With PBE0-D3(BJ), we obtain for gaseous Nb(NH2)5 a shortest Nb-N distance (centre to ligand) of 1.971 Å, a longest Nb-N distance (centre to ligand) of 2.020 Å, an intrinsic atomic orbital charge on the central Nb of 1.62 e and a Bader charge on the central Nb of 2.64 e. Calculations on NbN [Fm-3m] (in shear on (001) along [110], other stresses relaxed) with r2SCAN (remark: in r2SCAN the structure is unstable, or nearly so, even before it's strained) yield a shortest Nb-N distance (among the unstrained crystal's neighbours, at the highest stress) of 2.19 Å and a longest Nb-N distance (among the unstrained crystal's neighbours, at the highest stress) of 2.45 Å.